Calculated properties

Formula & Space group & Case & Functional & Remark & Result \\
\hline
alpha-trisilicon tetranitride & - & titanium interstitial ($\mathrm{Ti_{i}}$) & DD-RSH-CAM & a lower state may be missing; less sure for a partly filled d or f shell; a charge may not be stable; the carriers may be the host's own; this method missed its lab check & transition level above valence band (-3/-4) 7.03 eV; transition level below conduction band (-3/-4) 0.22 eV \\
α-cristobalite SiO$_{2}$(101) slab with single (Q3) silanols at a coverage of 4.9 nm⁻² & - & C atom (in C6H20HfN3O3Zr; bonded to 3 H and N; one of 6 alike) of the adsorbed product of the step Zr-O-H* + Hf(NMe2)4 → Zr-O-Hf(NMe2)3* + HNMe2 (earlier: ZrCl4 binds at O-H and loses Cl as HCl, then H2O replaces the grafted group's Cl with OH, releasing HCl (three times)), adsorption density 0.61 nm⁻² & PBEsol ΔSCF on r²SCAN+rVV10 geometries & not checked against measurements; the product may have lower forms & core-level C 1s binding-energy shift (relative to C bonded to 3 H and N in gaseous Hf(NMe2)4) -0.26 eV \\
cation-terminated In$_{0.5}$Ga$_{0.5}$As(001) capped with Al$_{2}$O$_{3}$ & - & In atom (bonded to 3 O at 2.09 to 2.35 Å and 2 As at 2.66 to 2.84 Å; 0.2 Å into the In0.5Ga0.5As from the interface) in a stack & HSE06 & one small model of the interface; the alloy is an ordered stand-in & intrinsic-atomic-orbital (IAO) charge of In (ground state) 0.95 e \\
magnesium-doped wurtzite ZnO (50% of cation sites) with dopants only in alternate basal planes & - & relaxed lattice, Zn$_{24}$Mg$_{24}$O$_{48}$ simulation cell & HSE06 & this method missed its lab check & calculated band gap (counting any defect levels) 3.5 eV \\
WOF3 & P212121 & - & rev-vdW-DF2 & open d shells are described poorly without a U & highest phonon frequency, without LO-TO splitting 771 cm-1; zero-point energy 0.059 eV/atom; vibrational entropy at 298 K per mole of formula units 114.5 J/(mol K) \\
reaction MoH2Cp2* → MoH2(Cp)* + (Cp)* on Si-terminated hexagonal MoSi2(10-11) & - & - & harmonic transition-state theory on optB88-vdW//rev-vdW-DF2 & the same calculation in rev-vdW-DF2 missed its lab check on barriers; DFT didn't follow the whole path & log10 of the forward rate constant in s⁻¹ (200 °C) 1.4; log10 of the forward rate constant in s⁻¹ (300 °C) 3.6; log10 of the forward rate constant in s⁻¹ (400 °C) 5.1; log10 of the backward rate constant in s⁻¹ (300 °C, per site at unit coverages) -9.0; log10 of the reaction probability per collision from the gas (300 °C) -2.2 \\
clean RuAl(110) surface & - & Br atom (bonded to H, and to Ru of the surface) of intact adsorbed HBr, adsorption density 1.00 nm⁻² & PBEsol ΔSCF on r²SCAN+rVV10 geometries & its lab check passed, but had no case like this; at best metastable, as a reacted form is lower & core-level Br 3d5/2 binding energy (from the Fermi level, calibrated to one measured line) 70.68 eV \\
a-InGaZnO$_{4}$ at a low density of 5.53 g/cm³ & - & 12 non-hydroxyl O atoms (those within 4 Å of the defect) at interstitial H (charge +1; as a hydroxyl; nearest metals Ga at 2.4 Å, Ga at 2.6 Å, Zn at 2.6 Å, Zn at 2.9 Å and Ga at 3.0 Å) & r²SCAN & not checked against measurements; a learned potential made the glass; without the cell's charged background, about 0.2 eV higher per unit of positive charge & mean initial-state O 1s binding-energy shift (relative to the same atoms without the defect) 0.17 eV \\
N-covered Ge(100) at 1.6 N atoms/nm², starting from the clean p(2×2) buckled-dimer surface & - & removal of one surface atom as Ge(g), surface unit cell of 1.28 nm² & r²SCAN+rVV10 & not checked against measurements; a rebuilt layer, which a real surface needn't reach; an upper bound & removal energy (at the easiest site found, with any ligands taken from the surface) 4.78 eV \\
gas-phase reaction Al(nPr)Cl2 → AlCl2 + nPr & - & - & PBE0-D3(BJ) & not checked against measurements & bond dissociation enthalpy at 298 K 316.3 kJ/mol; reaction entropy at 298 K and 1 bar 179 J/(mol K) \\
rutile-type iridium(IV) oxide & - & - & r²SCAN + SOC + Boltzmann transport & the same calculation in r2SCAN missed its lab check & phonon-limited resistivity at 373 K (along a) 16.8 μΩ cm; phonon-limited resistivity at 373 K (along c) 27.3 μΩ cm; phonon-limited resistivity at 373 K (averaged over directions) 19.3 μΩ cm \\
hcp cobalt metal & P6$_{3}$/mmc & monovacancy ($\mathrm{Va_{Co}}$) & PBEsol & - & change in the total moment from the defect -0.9 μB \\
N(CH$_{3}$)$_{2}$ adsorbate on the mixed molybdenum/nitrogen termination of beta-Mo$_{2}$N(001) & - & - & optB88-vdW//rev-vdW-DF2 & the same calculation in rev-vdW-DF2 missed its lab check & formation energy (against CH4(g), NH3(g) and H2(g)) 0.71 eV \\
Aurivillius-phase strontium bismuth tantalum oxide & Cmc2$_{1}$ & indium on the strontium site ($\mathrm{In_{Sr}}$) & r²SCAN & - & unpaired electrons (charge +1) 0.0; unpaired electrons (charge 0) 1; unpaired electrons (charge -1) 0.0 \\
4H-carborundum & - & nitrogen-boron pair ($\mathrm{N_{C}}$–$\mathrm{B_{C}}$), 4H polytype, charge +1, spin 1/2, on the hexagonal site of C and the quasi-cubic site of C, about C1 symmetry, nucleus: Si with 2 C at 1.87 Å, 1 N at 1.91 Å and 1 B at 1.92 Å, 1.92 Å from the atom with the most spin & HSE06 & the isotropic part lacks core polarization & isotropic ²⁹Si hyperfine coupling a 20.8 MHz; axial ²⁹Si hyperfine coupling b (A∥ = a + 2b) -0.80 MHz \\
clean copper (111) surface & - & reaction [C6H6N]* + Hf(OiPr)4 → OiPr* + [C6H6N]Hf(OiPr)3 (Hf(OiPr)4 = tetraisopropoxohafnium) at a full inhibitor layer of aniline (bound by aniline → C6H6N* + ½ H2; 5.4 per nm²), supercell area 1.48 nm², p$_{gas}$ = 10 Pa & transition-state theory on rev-vdW-DF2//r²SCAN+rVV10 & not checked against measurements; a surface atom is drawn up, over an unknown barrier; an inhibitor lifts off the surface, over an unknown barrier; an unconfirmed saddle; with estimated vibrations & Arrhenius activation energy of the reaction from the adsorbed state (250 °C) 1.72 eV; log10 of the rate constant of the reaction from the adsorbed state in s⁻¹ (250 °C) -4.7; log10 of the reverse rate constant in s⁻¹ (250 °C) 8.9; log10 of the reaction probability per collision (250 °C) -22.4 \\
gas-phase dissociative ionization e⁻ + Hf(iPr)(OMe)3 → Hf(OMe)3 + iPr⁺ + 2 e⁻ & - & - & ωB97M-V//ωB97X-D3(BJ) & not checked against measurements & thermochemical threshold energy at 0 K 10.24 eV \\
isolated system of one neutral aluminum atom and one neutral argon atom & - & lowest-lying state found, taken as positive with the positive pole at Ar & scalar-relativistic r²SCAN & - & dipole moment (0.125 Å apart) -1.66 D; dipole moment (0.15 Å apart) -2.31 D; dipole moment (0.2 Å apart) -1.47 D; dipole moment (0.25 Å apart) 2.51 D; dipole moment (0.3 Å apart) 0.99 D; dipole moment (0.35 Å apart) -1.22 D \\
bcc Mo(110) / 1 atomic plane of rock-salt TiN(001) / bcc Mo(110) junction & - & bottom-up layer order, 7:5:7 surface meshes in the common cell, largest strain 2.6%, in-plane misorientation of close-packed rows 9° between layers 1 and 2 and 9° between layers 2 and 3 & r²SCAN & an idealized interface; a layer is distorted or partly rebuilt & net Bader charge per area of the lower Mo 0.8 e/nm²; net Bader charge per area of the TiN -1.7 e/nm²; net Bader charge per area of the upper Mo 0.8 e/nm² \\
wurtzite AlN with Be on 4.17% of the cation sites and Hf on 4.17% of the cation sites & - & stress-free, one quasi-random Al44Be2Hf2N48 cell, single domain & LDA & the same calculation in r2SCAN+rVV10 missed its lab check & piezoelectric constant d33 7.3 pm/V; piezoelectric constant d31 -2.9 pm/V; piezoelectric constant d15 -3.0 pm/V; piezoelectric constant d33,f of a clamped film (along c) 5.26 pm/V \\
PSG with a 1:8 P:Si atomic ratio (modeled as Si$_{32}$P$_{4}$O$_{74}$) & - & one H2 molecule, one amorphous cell, at its Si9P1O10 ring bottleneck, nearest atom 2.13 Å from the center in the gas-free matrix, minimum penetrant–matrix distance H–O 2.35 Å & transition-state theory on r²SCAN+rVV10 & not checked against measurements; the glass is a bond-switching model; uncertain by an order of magnitude or more; a real film may be far more permeable & log10 of the permeability in mol/(m s Pa) (that cell's, dilute gas, 25 °C) -18.8; log10 of the permeability in mol/(m s Pa) (that cell's, dilute gas, 200 °C) -16.7; log10 of the permeability in mol/(m s Pa) (that cell's, dilute gas, 400 °C) -15.6; log10 of the permeability in mol/(m s Pa) (that cell's, dilute gas, 900 °C) -14.4 \\
non-crystalline Ga-Zn oxide of metal composition Ga:Zn = 5:1 & - & O atom (bonded to 3 Ga; 2.83 Å from the defect) at an O vacancy holding one H (charge +1; as H on metal; the missing O was bonded to 3 Ga; nearest metals Ga at 1.7 Å, Ga at 1.8 Å, Ga at 2.2 Å, Ga at 3.5 Å and Ga at 3.5 Å) & r²SCAN & such values missed their lab check; a learned potential made the glass & quadrupole coupling C_Q of ¹⁷O 6.24 MHz; field-gradient asymmetry η 0.17 \\
a-In-Ga-Zn-O (In:Ga:Zn = 4:1:1) containing an H_i defect & - & realization no. 7 of the 174-atom cell, electron chemical potential at the CBM, atomic reference ½H$_{2}$ & r²SCAN & a learned potential made the glass; not checked against measurements & formation energy at the most stable site (charge -1, counting only the hydride at -1) 0.93 eV \\
hydroxylated bixbyite In2O3(111), with 3.4 bridging OH per nm² & - & reaction OH* + CF3COOH → O2CCF3* + H2O (surface group's replacement), 1.78 nm² cell & HSE06-D3(BJ)//r²SCAN+rVV10 & not checked against measurements; the product isn't quite the equation's & reaction energy (from the separated reactants to the separated products) -1.04 eV; reaction energy (from the separated reactants to the adsorbed products, before desorption) -1.94 eV; desorption energy of the gaseous product 0.90 eV \\
N–Si bond scission of SiN* to N* + Si* over the Al/Rh termination of RhAl(110) & - & - & rev-vdW-DF2 & this method missed its lab check; only an estimate, as no saddle converged & activation barrier from the adsorbed reactant 1.18 eV \\
SiHCl* dissociation to SiH* + Cl* on Ni-terminated δ-Ni$_{2}$Si(100) (cell axes ordered b < a < c) & - & - & rev-vdW-DF2 & not checked against measurements & reaction energy (each species adsorbed separately) -0.07 eV \\
gas-phase dissociative ionization e⁻ + VO(OMe) → VO + OCH3⁺ (rearranged) + 2 e⁻ & - & - & CCSD(T)//ωB97X-D3(BJ) & not checked against measurements; some of this molecule's thresholds have a large triples correction & thermochemical threshold energy at 0 K 11.25 eV \\
4H-SiC:Al (P63mc, [Al] = 1.0×10²¹ cm⁻³, 2.08% of C sites) & - & neutral impurity under periodic boundary conditions, hexagonal-layer site surrounded by 4 Si, site-symmetry group 3m, cell held at the undoped r2SCAN lattice, without spin-orbit coupling & r²SCAN & not checked against measurements; another form is close in energy, and other methods may prefer it; the valence band edge is ill-defined & calculated mean energy of the lowest minority-spin impurity band in the gap (above the valence band edge) 0.87 eV; calculated bottom of the lowest minority-spin impurity band in the gap (above the valence band edge) 0.84 eV; calculated top of the lowest minority-spin impurity band in the gap (above the valence band edge) 0.88 eV; filling of the lowest minority-spin impurity band in the gap 100 %; share on Al of the lowest minority-spin impurity band in the gap 20 %; share on Al's neighbors of the lowest minority-spin impurity band in the gap 31 % \\
threefold-coordinated Si with two O and one Si neighbours and an unpaired dangling bond, near the SiO$_{2}$/Si(001) interface (model 2) & - & 0.9 Å into the amorphous SiO2 from interface 1, total charge 0, reaction: Si-H → bare Si + H in a nearby bond & HISS & one path at one site in one model; the same calculation in HSE06 missed its lab check & reaction energy (final less initial state) 2.84 eV \\
cyclo[C(CH)CCHCHCH](ad) → CHCCHCHCHC(ad) on IrSi(011) (Si-terminated, axes b < a < c) & - & - & rev-vdW-DF2 & a much lower path may exist & C-C distance in the transition state (breaking bond) 1.97 Å; magnitude of the transition state's imaginary frequency (rigid slab) 292 cm-1; net Bader charge on the adsorbate in the transition state -2.15 e; zero-point correction to the forward barrier -0.10 eV \\
W (wolfram) & Im$\bar{3}$m & freestanding 0.63 nm thick membrane with (100) surface orientation, made, 4-monolayer film, J ∥ [001], 300 K & r²SCAN & not checked against measurements; magnetic here, unlike the bulk, perhaps spuriously; functionals differ widely on its moments & ballistic conductance per width (Fermi level shifted by -0.2 eV) 8.18 G₀/nm; ballistic conductance per width (Fermi level shifted by -0.1 eV) 8.07 G₀/nm; ballistic conductance per width (Fermi level shifted by +0.1 eV) 8.22 G₀/nm; ballistic conductance per width (Fermi level shifted by +0.2 eV) 9.07 G₀/nm \\
the aqueous conversion of [MoO2(C2H3O2)(OH)(H2O)2] (distorted octahedral, singlet, ligand bound by 1 carboxyl O) to [MoO2(C2H3O2)(OH)] (trigonal bipyramidal, singlet, ligand bound by 2 carboxyl O) & - & balanced by liquid water; ligand, in any protonation state: acetate & ωB97M-V/SMD//B3LYP-D4 with no outer waters & not checked against measurements & standard Gibbs energy change at 25 °C -4.8 kJ/mol \\